Relaxed structures from a DFT study of these cases:
- S on N's site with added H near the interface of SiO2 on the polar faces of GaN
- S on N's site near the interface of SiO2 on the polar faces of GaN

They can include metastable forms and reference structures, such as a clean host or a free molecule. Learned potentials proposed many of the starting structures, and made any amorphous part.

A periodic cell (Ga79H7N74O73SSi33, charge +2), relaxed in r2SCAN:
267
Lattice="11.4786 0 0 -0.4415 11.4701 0 0.483 -0.349 25.1699" pbc="T T T"
N 2.298 8.847 0.43
N 8.454 7.197 0.505
N 4.591 11.11 0.592
N 9.379 4.178 0.701
N 6.243 4.88 0.746
N 3.215 5.734 0.704
N 0.117 6.479 0.699
N 5.404 8.011 0.668
N 1.882 0.459 0.843
N 1.009 3.464 0.838
N 10.705 9.561 0.817
N 7.718 10.356 0.84
N 10.314 1.183 0.898
N 7.192 1.92 0.884
N 4.101 2.721 0.957
Ga 8.01 5.428 1.244
Ga 1.875 7.062 1.243
Ga 10.253 7.732 1.22
Ga 4.067 9.346 1.194
Ga 3.714 0.878 1.322
Ga 11.126 4.738 1.33
Ga 4.988 6.207 1.343
Ga 7.189 8.55 1.292
Ga 1.025 10.088 1.297
Ga 6.751 0.109 1.365
Ga 8.972 2.419 1.408
Ga 2.759 3.997 1.419
Ga 0.561 1.701 1.486
Ga 5.873 3.176 1.498
Ga 9.452 10.886 1.478
N 1.889 7.041 3.245
N 10.256 7.773 3.225
N 4.087 9.312 3.213
N 6.745 0.119 3.341
N 3.672 0.884 3.32
N 11.155 4.718 3.303
N 8.056 5.488 3.265
N 4.97 6.259 3.295
N 7.176 8.539 3.259
N 1.019 10.066 3.271
N 0.578 1.674 3.418
N 8.945 2.418 3.375
N 5.859 3.174 3.423
N 2.763 3.973 3.364
N 9.414 10.838 3.414
Ga 1.909 0.37 3.94
Ga 9.394 4.212 3.898
Ga 6.281 4.985 3.913
Ga 3.205 5.768 3.929
Ga 0.114 6.516 3.881
Ga 8.507 7.283 3.87
Ga 5.406 8.046 3.899
Ga 2.344 8.811 3.909
Ga 10.744 9.536 3.921
Ga 7.628 10.313 3.945
Ga 4.536 11.073 3.936
Ga 10.286 1.159 4.006
Ga 7.185 1.895 3.993
Ga 4.074 2.668 3.978
Ga 1 3.468 3.981
N 1.892 0.371 5.909
N 4.071 2.681 5.945
N 0.996 3.453 5.931
N 9.398 4.207 5.878
N 6.273 4.989 5.885
N 3.222 5.753 5.892
N 0.114 6.506 5.886
N 8.508 7.299 5.858
N 5.424 8.036 5.897
N 2.347 8.817 5.887
N 10.749 9.546 5.89
N 7.628 10.316 5.92
N 4.54 11.078 5.917
N 10.284 1.15 5.976
N 7.172 1.916 5.956
Ga 8.06 5.497 6.276
Ga 6.744 0.119 6.545
Ga 3.646 0.878 6.534
Ga 0.599 1.659 6.546
Ga 8.941 2.431 6.525
Ga 5.842 3.208 6.534
Ga 2.753 3.983 6.54
Ga 11.155 4.717 6.521
Ga 1.899 7.031 6.485
Ga 10.271 7.79 6.515
Ga 9.411 10.799 6.517
Ga 4.971 6.264 6.556
Ga 7.179 8.546 6.551
Ga 4.107 9.3 6.555
Ga 1.017 10.073 6.552
N 1.901 7.042 8.424
N 6.743 0.14 8.518
N 3.632 0.871 8.501
N 0.614 1.65 8.523
N 8.933 2.379 8.496
N 5.799 3.197 8.504
N 2.735 3.996 8.499
N 11.19 4.681 8.514
N 4.938 6.271 8.547
N 10.283 7.821 8.493
N 7.176 8.591 8.543
N 4.125 9.296 8.545
N 1.028 10.088 8.546
N 9.431 10.764 8.485
S 8.036 5.471 8.611
Ga 10.301 1.089 8.99
Ga 0.149 6.525 9.004
Ga 7.126 1.935 9.116
Ga 4.019 2.671 9.068
Ga 2.335 8.787 9.132
Ga 4.53 11.108 9.118
Ga 1.911 0.377 9.229
Ga 1.034 3.419 9.193
Ga 9.591 3.981 9.241
Ga 3.156 5.778 9.175
Ga 5.447 8.02 9.219
Ga 10.785 9.555 9.207
Ga 7.654 10.378 9.162
Ga 8.575 7.552 9.313
Ga 5.963 4.892 9.381
N 10.249 1.136 10.874
N 0.23 6.567 10.87
N 3.986 2.746 10.96
N 7.063 1.928 11.07
N 3.21 5.764 11.106
N 2.366 8.801 11.086
N 7.732 10.376 11.12
N 4.505 11.135 11.115
N 0.901 3.417 11.234
N 9.365 4.2 11.234
N 8.516 7.328 11.248
N 1.919 0.408 11.289
N 6.158 4.939 11.335
N 5.479 8.044 11.251
N 10.802 9.481 11.267
Ga 4.111 9.329 11.5
Ga 8.838 2.152 11.635
Ga 6.743 0.115 11.704
Ga 11.269 4.917 11.661
Ga 10.373 7.614 11.746
Ga 9.544 10.866 11.707
Ga 3.728 1.037 11.764
Ga 0.427 1.554 11.752
Ga 5.692 3.089 11.819
Ga 2.74 3.99 11.816
Ga 7.929 5.545 11.795
Ga 1.913 7.031 11.802
Ga 7.235 8.658 11.943
Ga 1.107 10.042 11.935
Ga 4.862 6.286 12.021
H 9.449 3.948 12.238
O 10.661 6.064 13.079
O 10.976 0.357 13.188
O 4.868 2.043 13.238
H 2.745 3.961 13.338
H 1.678 6.934 13.305
O 9 2.054 13.422
O 6.678 -0.097 13.459
O 8.232 5.282 13.543
O 7.398 8.984 13.717
O 1.483 9.794 13.671
O 4.813 6.393 13.827
Si 9.853 0.964 14.278
Si 9.623 5.613 14.281
Si 7.078 10.409 14.439
O 8.518 11.164 14.741
Si 4.96 2.453 14.85
O 6.073 3.656 14.864
O 3.174 8.111 14.891
O 10.16 4.279 14.974
Si 2.399 9.53 14.965
O 3.562 10.678 14.962
Si 3.932 6.707 15.158
O 3.511 2.955 15.338
O 2.815 5.522 15.337
O 9.616 6.885 15.263
O 10.605 1.72 15.476
O 0.992 3.543 15.698
O 6.109 10.291 15.734
O 5.435 1.233 15.774
Si 10.912 3.243 15.97
Si 2.502 4.061 15.964
O 7.383 5.871 15.996
Si 4.732 11.113 16.011
Si 6.785 4.347 16.164
O 1.544 9.598 16.313
Si 8.514 6.983 16.446
O 4.786 6.831 16.56
O 7.916 3.331 16.7
O 8.187 8.558 16.662
O 10.509 9.888 16.854
O 5.621 4.482 17.284
O 10.354 3.384 17.491
O 2.645 4.135 17.542
Si 0.498 9.61 17.525
Si 9.035 9.676 17.505
O 4.213 10.824 17.505
O 8.127 11.003 17.681
Si 5.273 5.966 17.872
O 9.123 6.484 17.854
Si 8.817 3.229 18.061
O 0.531 8.175 18.294
O 0.908 10.808 18.551
O 6.617 6.463 18.672
O 8.572 1.843 18.827
O 4.076 5.841 18.939
Si 4.879 -0.158 19.04
Si 8.015 0.337 18.997
Si 2.758 4.888 18.952
O 9.391 9.218 19.021
O 6.424 0.291 19.131
O 8.35 4.389 19.096
Si 8.145 5.998 19.063
O 1.465 5.821 19.215
O 3.995 1.179 19.298
Si 0.997 7.322 19.598
O 2.916 3.679 19.987
O 4.041 10.061 20.014
Si 1.198 -0.117 20.081
O 2.27 8.075 20.243
O 1.64 1.427 20.288
Si 3.123 2.116 20.306
O 8.152 11.1 20.341
Si 9.436 10.125 20.377
O 8.606 6.652 20.453
O 10.702 11.116 20.513
O 11.237 7.163 20.651
Si 2.88 9.399 20.945
O 1.701 10.499 21.073
Si 9.777 7.386 21.299
O 9.473 8.968 21.492
O 3.947 2.199 21.693
O 5.364 0.043 22.307
O 3.254 8.948 22.471
Si 4.836 1.469 22.803
O 9.673 6.751 22.817
O 5.74 8.948 23.382
O 4.925 4.463 23.498
O 11.067 4.569 23.539
O 2.326 5.022 23.547
O 1.128 7.634 23.491
O 6.047 2.227 23.586
O 9.764 2.211 23.626
O 8.369 4.418 23.639
O 6.972 6.546 23.64
O 1.125 1.187 23.724
Ga 5.606 10.687 23.745
O 7.791 -0.256 23.799
O 4.27 6.903 23.785
O 8.315 8.618 23.841
Si 2.287 8.694 23.764
O 9.918 10.636 23.824
Ga 6.607 3.996 23.948
Ga 0.764 5.887 23.895
Si 8.528 7.03 23.925
O 1.617 10.183 23.88
O 3.712 0.995 23.951
Si 9.793 3.754 24.037
Ga 10.86 0.88 24.08
Si 3.774 5.373 24.069
Si 5.734 7.548 24.059
Si 2.309 0.264 24.245
Si 8.448 10.157 24.232
H 7.643 1.536 25.026
H 1.506 3.056 24.983
H 11.133 9.342 24.97
H 4.666 2.4 25.111

A periodic cell (Ga79H7N74O73SSi33, charge +2), relaxed in r2SCAN:
267
Lattice="11.4786 0 0 -0.4415 11.4701 0 0.483 -0.349 25.1699" pbc="T T T"
N 2.299 8.842 0.423
N 8.457 7.192 0.499
N 4.594 11.106 0.585
N 9.383 4.171 0.688
N 6.244 4.872 0.732
N 3.215 5.726 0.689
N 0.121 6.473 0.684
N 5.405 8.008 0.66
N 1.887 0.453 0.84
N 1.013 3.458 0.828
N 10.709 9.56 0.807
N 7.722 10.353 0.836
N 10.319 1.177 0.889
N 7.196 1.914 0.875
N 4.104 2.713 0.95
Ga 8.012 5.419 1.226
Ga 1.878 7.057 1.231
Ga 10.261 7.73 1.202
Ga 4.067 9.344 1.183
Ga 3.718 0.872 1.32
Ga 11.13 4.733 1.317
Ga 4.987 6.198 1.324
Ga 7.19 8.548 1.28
Ga 1.028 10.083 1.294
Ga 6.753 0.105 1.358
Ga 8.976 2.412 1.397
Ga 2.762 3.991 1.409
Ga 0.565 1.696 1.479
Ga 5.876 3.168 1.487
Ga 9.457 10.883 1.471
N 8.058 5.478 3.244
N 1.894 7.04 3.234
N 10.268 7.776 3.206
N 4.085 9.314 3.203
N 6.75 0.114 3.338
N 3.679 0.878 3.321
N 11.161 4.717 3.289
N 4.967 6.248 3.274
N 7.177 8.535 3.252
N 1.022 10.064 3.27
N 0.583 1.669 3.411
N 8.95 2.411 3.365
N 5.864 3.166 3.412
N 2.768 3.967 3.353
N 9.418 10.835 3.409
Ga 8.521 7.271 3.828
Ga 1.915 0.368 3.942
Ga 9.4 4.206 3.882
Ga 6.281 4.978 3.894
Ga 3.203 5.762 3.918
Ga 0.12 6.516 3.869
Ga 5.394 8.036 3.866
Ga 2.345 8.808 3.906
Ga 10.748 9.536 3.919
Ga 7.635 10.313 3.933
Ga 4.543 11.07 3.938
Ga 10.293 1.157 4.002
Ga 7.191 1.891 3.987
Ga 4.079 2.664 3.975
Ga 1.004 3.465 3.97
N 8.534 7.283 5.81
N 1.905 0.373 5.912
N 4.078 2.678 5.943
N 1 3.452 5.915
N 9.403 4.204 5.856
N 6.27 4.981 5.862
N 3.213 5.75 5.882
N 0.117 6.516 5.87
N 5.405 8.019 5.861
N 2.352 8.819 5.887
N 10.753 9.556 5.893
N 7.638 10.3 5.926
N 4.56 11.075 5.929
N 10.292 1.149 5.971
N 7.181 1.907 5.951
Ga 8.061 5.487 6.243
Ga 7.18 8.492 6.414
Ga 3.66 0.877 6.543
Ga 0.609 1.663 6.543
Ga 8.95 2.434 6.523
Ga 5.85 3.203 6.531
Ga 2.752 3.978 6.536
Ga 11.161 4.723 6.506
Ga 4.963 6.247 6.541
Ga 1.898 7.032 6.487
Ga 10.28 7.796 6.507
Ga 9.419 10.808 6.524
Ga 6.766 0.118 6.55
Ga 4.112 9.296 6.554
Ga 1.025 10.077 6.558
N 1.893 7.054 8.428
N 7.078 8.502 8.448
H 6.757 9.472 8.402
N 3.665 0.868 8.509
N 0.649 1.672 8.521
N 8.943 2.414 8.475
N 5.813 3.197 8.501
N 2.733 3.99 8.492
N 11.187 4.705 8.471
S 7.999 5.562 8.546
N 4.904 6.234 8.531
N 10.277 7.864 8.488
N 9.489 10.823 8.506
N 6.792 0.136 8.552
N 4.144 9.298 8.552
N 1.046 10.103 8.553
Ga 10.35 1.187 9.032
Ga 0.136 6.531 9.015
Ga 4.026 2.679 9.075
Ga 2.341 8.793 9.145
Ga 1.935 0.392 9.242
Ga 7.157 1.989 9.161
Ga 1.023 3.453 9.198
Ga 9.558 4.061 9.225
Ga 3.13 5.764 9.18
Ga 10.817 9.575 9.245
Ga 4.554 11.112 9.161
Ga 8.588 7.606 9.327
Ga 5.356 7.942 9.257
Ga 5.971 4.894 9.381
Ga 7.835 10.719 9.374
N 10.244 1.182 10.916
N 0.211 6.532 10.878
N 3.995 2.757 10.963
N 7.128 1.971 11.111
N 9.381 4.198 11.124
N 3.217 5.77 11.107
N 2.381 8.801 11.096
N 4.545 11.153 11.144
N 0.908 3.439 11.228
N 8.515 7.335 11.231
N 7.765 10.408 11.221
N 1.936 0.414 11.299
N 6.179 4.948 11.322
N 5.481 8.046 11.252
N 10.808 9.497 11.285
Ga 4.123 9.347 11.53
Ga 0.451 1.586 11.743
Ga 8.928 2.407 11.723
Ga 11.132 4.86 11.664
Ga 6.776 0.198 11.794
Ga 3.745 1.052 11.782
Ga 5.707 3.103 11.814
Ga 2.728 4.002 11.817
Ga 8.011 5.462 11.766
Ga 1.891 7.009 11.801
Ga 10.379 7.606 11.76
Ga 9.593 10.923 11.79
Ga 1.122 10.043 11.944
Ga 4.879 6.272 12.03
Ga 7.241 8.633 11.966
O 10.624 6.081 13.082
O 10.983 0.367 13.235
O 4.875 2.031 13.237
H 2.764 3.958 13.338
H 1.665 6.942 13.306
O 6.634 -0.159 13.513
O 8.908 1.959 13.467
O 8.173 5.349 13.546
O 7.372 8.939 13.741
O 1.48 9.79 13.679
O 4.801 6.391 13.83
Si 9.823 0.937 14.314
Si 9.584 5.603 14.27
Si 7.068 10.362 14.477
O 8.519 11.101 14.763
Si 4.946 2.439 14.854
O 6.048 3.65 14.873
O 10.12 4.248 14.934
O 3.154 8.093 14.905
Si 2.393 9.519 14.973
O 3.565 10.657 14.964
Si 3.919 6.692 15.163
O 3.487 2.928 15.334
O 2.809 5.501 15.336
O 9.615 6.847 15.294
O 10.57 1.704 15.51
O 0.962 3.54 15.683
O 5.426 1.218 15.777
O 6.102 10.262 15.778
Si 10.879 3.241 15.957
Si 2.478 4.04 15.957
O 7.368 5.855 16.022
Si 4.726 11.098 16.02
Si 6.765 4.333 16.174
O 1.54 9.601 16.32
Si 8.506 6.963 16.462
O 4.773 6.817 16.564
O 7.889 3.309 16.708
O 8.183 8.542 16.666
O 10.502 9.879 16.853
O 5.6 4.465 17.295
O 10.329 3.408 17.481
O 2.616 4.112 17.537
Si 0.489 9.605 17.526
Si 9.028 9.664 17.504
O 4.191 10.82 17.51
O 8.122 10.992 17.682
Si 5.254 5.951 17.878
O 9.104 6.479 17.88
Si 8.8 3.224 18.061
O 0.525 8.169 18.293
O 0.893 10.802 18.556
O 6.591 6.448 18.691
O 8.574 1.833 18.827
Si 2.734 4.872 18.944
O 4.049 5.827 18.935
Si 4.87 -0.165 19.042
Si 8.008 0.329 18.994
O 9.387 9.21 19.023
O 6.416 0.284 19.127
O 8.324 4.375 19.104
Si 8.12 5.985 19.078
O 1.443 5.808 19.21
O 3.986 1.17 19.307
Si 0.985 7.311 19.594
O 2.894 3.668 19.985
O 4.034 10.05 20.014
Si 1.186 -0.128 20.087
O 2.262 8.058 20.243
O 1.63 1.414 20.301
Si 3.111 2.108 20.31
O 8.141 11.091 20.342
Si 9.425 10.116 20.378
O 8.586 6.635 20.47
O 10.691 11.107 20.525
O 11.224 7.157 20.647
Si 2.872 9.385 20.94
O 1.691 10.482 21.073
Si 9.766 7.378 21.296
O 9.456 8.958 21.492
O 3.939 2.199 21.695
O 5.367 0.042 22.296
O 3.253 8.94 22.467
Si 4.835 1.465 22.796
O 9.677 6.748 22.819
O 5.739 8.945 23.374
O 4.928 4.46 23.483
O 11.071 4.56 23.526
O 2.328 5.019 23.529
O 1.125 7.631 23.486
O 6.047 2.221 23.581
O 9.767 2.202 23.616
O 8.371 4.41 23.629
O 6.974 6.541 23.634
O 1.131 1.184 23.721
Ga 5.608 10.685 23.733
O 7.794 -0.26 23.794
O 4.272 6.899 23.777
O 8.311 8.614 23.842
Si 2.285 8.69 23.758
O 9.921 10.629 23.818
O 3.717 0.984 23.947
Ga 6.609 3.99 23.934
Ga 0.765 5.88 23.879
Si 8.529 7.027 23.921
O 1.616 10.178 23.877
Si 9.796 3.746 24.024
Ga 10.865 0.873 24.07
Si 3.776 5.367 24.053
Si 5.735 7.544 24.05
Si 2.313 0.258 24.241
Si 8.45 10.154 24.227
H 7.647 1.528 25.018
H 1.509 3.046 24.974
H 11.14 9.347 24.961
H 4.668 2.388 25.104

A periodic cell (Ga79H7N74O73SSi33, charge +2), relaxed in HSE06:
267
Lattice="11.4786 0 0 -0.4415 11.4701 0 0.483 -0.349 25.1699" pbc="T T T"
N 2.303 8.845 0.428
N 8.461 7.201 0.494
N 4.594 11.098 0.576
N 9.391 4.179 0.686
N 3.218 5.737 0.684
N 0.122 6.476 0.688
N 5.411 8.017 0.654
N 1.883 0.451 0.836
N 1.009 3.458 0.816
N 6.246 4.872 0.775
N 10.712 9.559 0.808
N 7.732 10.345 0.839
N 10.324 1.173 0.877
N 7.189 1.922 0.917
N 4.117 2.716 0.984
Ga 8.027 5.433 1.214
Ga 1.876 7.064 1.234
Ga 10.264 7.733 1.212
Ga 4.07 9.34 1.19
Ga 6.756 0.088 1.333
Ga 3.714 0.859 1.292
Ga 11.136 4.739 1.32
Ga 4.982 6.221 1.317
Ga 7.196 8.544 1.286
Ga 1.028 10.081 1.293
Ga 8.995 2.417 1.373
Ga 2.753 4.004 1.38
Ga 0.565 1.696 1.472
Ga 5.879 3.178 1.54
Ga 9.462 10.882 1.472
N 8.081 5.5 3.231
N 1.894 7.044 3.233
N 10.266 7.777 3.212
N 4.089 9.312 3.207
N 6.749 0.082 3.307
N 3.666 0.852 3.288
N 8.984 2.42 3.335
N 2.742 3.992 3.324
N 11.158 4.725 3.286
N 4.956 6.282 3.265
N 7.18 8.531 3.251
N 1.02 10.058 3.265
N 0.592 1.673 3.401
N 9.42 10.837 3.405
N 5.861 3.17 3.525
Ga 6.307 5.07 3.833
Ga 1.902 0.355 3.94
Ga 7.27 1.816 3.904
Ga 3.971 2.638 3.886
Ga 9.403 4.215 3.884
Ga 3.202 5.775 3.922
Ga 0.12 6.522 3.877
Ga 8.525 7.294 3.865
Ga 5.408 8.058 3.905
Ga 2.347 8.81 3.911
Ga 10.748 9.535 3.925
Ga 7.642 10.296 3.948
Ga 4.541 11.066 3.933
Ga 10.31 1.152 4.002
Ga 0.988 3.472 3.972
Ga 5.835 3.163 5.803
N 9.398 4.213 5.848
N 6.276 5.011 5.823
N 8.515 7.305 5.841
N 1.896 0.372 5.901
N 7.213 1.881 5.877
N 4.025 2.667 5.876
N 1.001 3.456 5.911
N 3.229 5.757 5.882
N 0.12 6.515 5.867
N 5.432 8.033 5.897
N 2.355 8.821 5.883
N 10.751 9.552 5.887
N 7.636 10.32 5.916
N 4.552 11.085 5.908
N 10.292 1.157 5.957
Ga 8.068 5.504 6.261
Ga 3.649 0.869 6.537
Ga 8.955 2.442 6.521
Ga 2.747 3.996 6.539
Ga 11.161 4.726 6.513
Ga 1.9 7.037 6.492
Ga 10.279 7.794 6.522
Ga 9.42 10.811 6.532
Ga 6.753 0.119 6.558
Ga 0.603 1.665 6.552
Ga 4.972 6.264 6.571
Ga 7.189 8.55 6.561
Ga 4.114 9.304 6.562
Ga 1.02 10.075 6.559
H 6.016 3.586 7.79
N 1.903 7.053 8.425
N 6.762 0.175 8.518
N 3.648 0.896 8.49
N 0.622 1.663 8.517
N 8.941 2.407 8.458
N 2.739 4.009 8.485
N 11.189 4.697 8.469
N 10.29 7.832 8.489
N 7.186 8.608 8.541
N 4.136 9.32 8.541
N 1.036 10.1 8.539
N 9.443 10.793 8.491
S 7.99 5.503 8.553
N 4.944 6.283 8.556
N 5.832 3.251 8.726
Ga 10.301 1.128 9.02
Ga 0.147 6.522 9.019
Ga 3.998 2.691 9.088
Ga 2.342 8.8 9.138
Ga 4.551 11.135 9.131
Ga 1.918 0.39 9.232
Ga 7.205 1.935 9.196
Ga 1.018 3.442 9.198
Ga 9.57 4.035 9.235
Ga 3.157 5.792 9.185
Ga 5.456 8.045 9.227
Ga 10.79 9.568 9.22
Ga 7.669 10.392 9.176
Ga 8.584 7.553 9.319
Ga 5.973 5.003 9.536
N 10.241 1.188 10.896
N 0.221 6.52 10.881
N 4.003 2.758 10.969
N 7.137 1.964 11.126
N 9.389 4.191 11.127
N 3.238 5.769 11.109
N 2.381 8.806 11.082
N 7.749 10.377 11.123
N 4.544 11.159 11.11
N 0.913 3.429 11.219
N 8.53 7.307 11.238
N 5.486 8.056 11.247
N 1.939 0.41 11.281
N 10.804 9.492 11.258
N 6.189 4.966 11.428
Ga 4.128 9.354 11.489
Ga 6.805 0.158 11.732
Ga 0.442 1.567 11.726
Ga 8.936 2.398 11.727
Ga 11.14 4.852 11.667
Ga 10.383 7.603 11.743
Ga 9.549 10.912 11.7
Ga 3.75 1.044 11.762
Ga 5.718 3.09 11.836
Ga 2.73 4.001 11.813
Ga 8.043 5.464 11.815
Ga 1.901 7.013 11.787
Ga 7.26 8.646 11.937
Ga 1.11 10.041 11.932
Ga 4.877 6.311 12.07
O 10.646 6.069 13.089
O 10.97 0.347 13.185
O 4.87 2.039 13.24
H 2.755 3.958 13.34
H 1.69 6.953 13.301
O 6.652 -0.169 13.461
O 8.946 1.979 13.471
O 8.221 5.305 13.586
O 7.4 8.948 13.714
O 1.507 9.781 13.662
O 4.763 6.448 13.863
Si 9.843 0.923 14.287
Si 9.63 5.583 14.293
Si 7.078 10.367 14.44
O 8.518 11.111 14.748
Si 4.952 2.427 14.856
O 6.052 3.637 14.895
O 10.181 4.242 14.967
O 3.079 8.069 15.004
Si 2.372 9.518 14.986
O 3.57 10.622 14.979
Si 3.887 6.69 15.205
O 3.499 2.912 15.348
O 9.629 6.824 15.319
O 2.805 5.472 15.354
O 10.603 1.675 15.487
O 0.988 3.489 15.73
O 6.113 10.258 15.741
O 5.428 1.197 15.762
Si 10.902 3.198 15.971
Si 2.492 4.014 15.979
O 7.362 5.845 16.04
Si 4.739 11.08 16.011
Si 6.769 4.321 16.191
O 1.493 9.666 16.311
Si 8.509 6.939 16.474
O 4.755 6.792 16.6
O 7.897 3.306 16.725
O 8.178 8.512 16.69
O 10.471 9.877 16.868
O 5.61 4.448 17.315
O 10.337 3.346 17.491
Si 0.464 9.621 17.527
Si 9.005 9.647 17.52
O 4.228 10.821 17.515
O 2.648 4.098 17.556
O 8.084 10.961 17.708
Si 5.258 5.927 17.902
O 9.103 6.45 17.891
Si 8.809 3.197 18.071
O 0.535 8.182 18.289
O 0.856 10.813 18.563
O 6.596 6.416 18.715
O 8.566 1.81 18.837
Si 4.868 -0.166 19.048
Si 7.995 0.313 19.016
Si 2.739 4.86 18.959
O 4.064 5.797 18.973
O 9.384 9.207 19.036
O 8.347 4.348 19.122
Si 8.126 5.953 19.088
O 6.408 0.286 19.175
O 1.45 5.807 19.197
O 3.976 1.164 19.317
Si 0.987 7.308 19.579
O 2.868 3.657 20.005
O 4.02 10.051 20.015
Si 1.171 -0.135 20.096
O 2.263 8.043 20.241
O 1.63 1.398 20.328
Si 3.104 2.1 20.32
Si 9.421 10.109 20.386
O 8.137 11.079 20.36
O 8.594 6.612 20.475
O 10.68 11.104 20.547
O 11.227 7.151 20.635
Si 2.862 9.373 20.931
O 1.672 10.456 21.063
Si 9.77 7.367 21.287
O 9.459 8.944 21.492
O 3.939 2.2 21.704
O 5.371 0.063 22.318
O 3.248 8.936 22.461
Si 4.827 1.478 22.813
O 9.675 6.752 22.817
O 5.746 8.945 23.359
O 4.946 4.492 23.491
O 11.07 4.571 23.527
O 2.339 5.028 23.532
O 1.135 7.632 23.503
O 6.023 2.237 23.62
O 9.774 2.212 23.627
O 6.979 6.544 23.644
O 1.132 1.177 23.721
O 8.369 4.412 23.658
Ga 5.611 10.679 23.729
O 7.789 -0.254 23.838
O 4.276 6.917 23.782
O 8.301 8.62 23.838
Si 2.294 8.689 23.759
O 9.914 10.629 23.82
Ga 0.774 5.882 23.881
Si 8.532 7.037 23.917
O 1.633 10.179 23.877
O 3.714 0.996 23.967
Si 9.802 3.755 24.027
Ga 6.61 3.996 23.951
Si 5.744 7.552 24.046
Ga 10.866 0.87 24.056
Si 3.783 5.386 24.05
Si 2.312 0.257 24.242
Si 8.451 10.152 24.236
H 1.493 3.042 24.964
H 11.141 9.341 24.964
H 7.607 1.56 25.061
H 4.73 2.392 25.141
